PET-OMat-S (machine-learned potential) gives Al2PAs (space group R-3m) a c44 of 55.58 GPa, a νH of 0.285, a longitudinal sound speed in the polycrystalline material of 6.498 km s⁻¹, a polycrystalline transverse sound velocity of 3.563 km s⁻¹ and a Debye temperature derived from elastic moduli of 455.9 K. PET-OMAD-S (machine-learned potential) predicts that Ga4P3As (space group P-4m2) has a c44 of 56.56 GPa, a νH of 0.256, an estimated Vickers hardness (empirical correlation) of 6.538 GPa, a longitudinal sound speed in the polycrystalline material of 5.433 km s⁻¹, a polycrystalline transverse sound velocity of 3.111 km s⁻¹ and a Debye temperature derived from elastic moduli of 374.6 K. GGA-PBEsol gives ScNi2In (space group Fm-3m) a c44 of 79.90 GPa, a νH of 0.311, a longitudinal sound speed in the polycrystalline material of 5.235 km s⁻¹, a polycrystalline transverse sound velocity of 2.743 km s⁻¹ and a Debye temperature derived from elastic moduli of 372.1 K. PET-MAD-S 1.6 (machine-learned potential) predicts that potassium tetrafluoropalladate(II) (K2PdF4) (space group P4/mmm) has a c44 of 11.84 GPa, a νH of 0.274, a longitudinal sound speed in the polycrystalline material of 3.559 km s⁻¹, a polycrystalline transverse sound velocity of 1.986 km s⁻¹ and a Debye temperature derived from elastic moduli of 250.8 K. PET-OMAD-S (machine-learned potential) predicts that PbSnTe2 (space group R-3m) has a c44 of 42.82 GPa, a νH of 0.267, a longitudinal sound speed in the polycrystalline material of 3.038 km s⁻¹, a polycrystalline transverse sound velocity of 1.713 km s⁻¹ and a Debye temperature derived from elastic moduli of 178.3 K. In experiments on Pb0.50Sn0.50Te (alloy, NaCl type, Fm-3m), the Debye temperature is 181.7 K (6.8e+19 carriers per cm³, from elastic constants). DFT-LDA gives NaCl-type yttrium monoselenide a c44 of 16.30 GPa, a νH of 0.318, a longitudinal sound speed in the polycrystalline material of 4.849 km s⁻¹, a polycrystalline transverse sound velocity of 2.507 km s⁻¹ and a Debye temperature derived from elastic moduli of 296.1 K. GGA-PBE gives Mo3Ni (space group Pm-3m) a c44 of 133.9 GPa, a νH of 0.354, a longitudinal sound speed in the polycrystalline material of 5.910 km s⁻¹, a polycrystalline transverse sound velocity of 2.812 km s⁻¹ and a Debye temperature derived from elastic moduli of 386.2 K. GGA-PBEsol gives magnesium germanium nitride (MgGeN2) (space group P3m1) (under biaxial strain of +1.5% in the (0001) plane) a c44 of 58.02 GPa, a strain energy per atom of 4.846 meV atom⁻¹, an average in-plane stress (tensile positive) of 4.430 GPa, a νH of 0.266, a longitudinal sound speed in the polycrystalline material of 7.155 km s⁻¹ and a polycrystalline transverse sound velocity of 4.042 km s⁻¹.